First-principles data

Task: estimate the r²SCAN+rVV10 result for the PbI2/MoSeTe vdW heterojunction.
Answer: binding energy 11.7 meV/Å², spacing 3.87 Å and interface dipole -0.0218 eV

Task: estimate the r²SCAN+rVV10 result for the PbO/WS2 vdW heterojunction.
Answer: binding energy 13.8 meV/Å², spacing 3.58 Å and interface dipole -0.196 eV

Task: estimate the r²SCAN+rVV10 result for the PtSSe/MoSeS vdW heterojunction.
Answer: binding energy 16.1 meV/Å², spacing 3.42 Å and interface dipole -0.0601 eV

Task: estimate the r²SCAN+rVV10 result for the WTeSe/PtSeTe vdW heterojunction.
Answer: binding energy 15.9 meV/Å², spacing 3.71 Å and interface dipole 0.0526 eV

Q: What does r²SCAN+rVV10 give for the InOCl/WSe2 vdW heterojunction?
A: The binding energy is 11.8 meV/Å², the spacing is 3.40 Å and the interface dipole is 0.00963 eV.

Q: What does r²SCAN+rVV10 give for Mo0.5W0.5Te2 on MoS2?
A: The binding energy is 17.6 meV/Å², the spacing is 3.63 Å and the interface dipole is -0.111 eV.

Task: estimate the r²SCAN+rVV10 result for TiNBr on MoS2.
Answer: binding energy 13.6 meV/Å², spacing 3.43 Å and interface dipole -0.0837 eV

Task: estimate the r²SCAN+rVV10 result for the ZrSe2/BiI3 vdW heterojunction.
Answer: binding energy 10.8 meV/Å², spacing 3.59 Å and interface dipole 0.0938 eV

Task: estimate the r²SCAN+rVV10 result for MoSeTe on MgAl2S4.
Answer: binding energy 14.5 meV/Å², spacing 3.78 Å and interface dipole 0.0603 eV

Task: estimate the r²SCAN+rVV10 result for the MoxW1−xTe2 (x = 0.25)/In2Se3-oct vdW heterojunction (remark: unreliable, as it has next to no gap).
Answer: binding energy 15.7 meV/Å², spacing 3.64 Å and interface dipole -0.336 eV

Task: estimate the r²SCAN+rVV10 result for the GaSe/PdS2 vdW heterojunction.
Answer: binding energy 13.7 meV/Å², spacing 3.36 Å and interface dipole -0.0380 eV

Task: estimate the r²SCAN+rVV10 result for the InSe/MoSe2 vdW heterojunction.
Answer: binding energy 14.1 meV/Å², spacing 3.53 Å and interface dipole 0.0171 eV

Task: estimate the r²SCAN+rVV10 result for the MoSeTe/WS2 vdW heterojunction.
Answer: binding energy 17.7 meV/Å², spacing 3.68 Å and interface dipole -0.0857 eV

Q: What does r²SCAN+rVV10 give for the In2Se3-oct/WS2 vdW heterojunction?
A: The binding energy is 15.5 meV/Å², the spacing is 3.44 Å and the interface dipole is 0.141 eV.

Task: estimate the r²SCAN+rVV10 result for the LaOI/MgAl2S4 vdW heterojunction.
Answer: binding energy 10.7 meV/Å², spacing 3.72 Å and interface dipole 0.00811 eV

Q: What does r²SCAN+rVV10 give for the MoxW1−xSe2 (x = 0.25)/MoSe2 vdW heterojunction?
A: The binding energy is 17.3 meV/Å², the spacing is 3.55 Å and the interface dipole is 0.00329 eV.